Compound  Space group  Case  Theory  Remark  Result
rhombohedral Al₃Pt₄La  R-3m, no. 166  +2.25% (11-20) biaxial strain  r2SCAN+SOC  -  density of states within about 0.2 eV of the Fermi level 0.254 states/eV per atom
rhombohedral ZnCd₂MgO₄  R3m, no. 160  -  optB86b-vdW  doubtful: the gap is so narrow that the bands may be inverted  mean electron mass 0.11 electron masses
tetragonal Ag₂Y₂Sr₃O₅Se₂  I4/mmm, no. 139  -  DFT-r2SCAN  -  lowest optical phonon at the zone centre (negative if imaginary) -111.9 cm⁻¹; mean electronic relative permittivity 5.061; long-wavelength refractive index (mean over directions) 2.250
hexagonal Zn₂Ir₃La  P6/mmm, no. 191  -  BEEF-vdW  -  density of states within about 0.2 eV of the Fermi level 0.808 states/eV per atom
monoclinic W₂Mo₂Se₇S  Cm, no. 8  -  r2SCAN+D3(BJ)  without LO-TO splitting  top optical phonon 413 cm⁻¹
Sn3N4  R-3m  -  mBJ  -  hole mass (harmonic mean over directions) 0.277 m_e
Ni2AuSi  P4/mmm  -  DFT (LDA)  -  energy of formation -0.22 eV per atom
hexagonal Sc₂CsRbTe₄  P-6m2, no. 187  -  DFT-PBEsol  -  hole mass (harmonic mean over directions) 0.322 m_e; shear modulus (Hill average) 18.71 GPa; Young's modulus (Hill average) 47.02 GPa; elastic constant C11 53.05 GPa; elastic constant C12 20.39 GPa
orthorhombic ruthenium monosilicide  Immm, no. 71  -  DFT (LDA)  -  density of states within about 0.2 eV of the Fermi level 0.406 states/eV per atom; mean Fermi velocity 4.449 10⁵ m/s
orthorhombic AlGaB₂N₄  Amm2, no. 38  -0.75% (001) biaxial strain  DFT-PBEsol  -  energy relative to the unstrained cell 1.556 meV/atom; mean in-plane stress, positive in tension -3.687 GPa
tetragonal WMoGa₂O₈F₂  P-4m2, no. 115  uniaxial strain ∥ [100]: +0.8%  DFT-HSE06  -  calculated band gap 4.82 eV
trigonal W₅ZrN₆  P-3m1, no. 164  -  DFT-PBEsol  doubtful: the cell is unstable against strain in DFT  elastic constant C11 309.9 GPa; elastic constant C12 466.2 GPa; elastic constant C13 279.5 GPa; elastic constant C33 428.0 GPa; elastic constant C44 190.9 GPa
trigonal VTi₂HfN₄  P3m1, no. 156  -  MACE-MPA-0 (machine-learned potential)  -  lowest optical phonon at the zone centre (negative if imaginary) 101.0 cm⁻¹
ZrW2Mo5  I4/mmm  -  DFT-HSE06  -  elastic constant C33 475.9 GPa; elastic constant C44 96.37 GPa; Poisson's ratio (Hill average) 0.305; longitudinal speed of sound in a polycrystal 5.878 km/s; transverse speed of sound in a polycrystal 3.112 km/s; elastic Debye temperature 410.3 K
Ti2Pt2GeSn  R3m  -  DFT (LDA)  -  energy of formation -0.88 eV per atom
orthorhombic CdBe₂S₂Se  Cmc2₁, no. 36  -  DFT-HSE06  -  energy of formation -0.97 eV per atom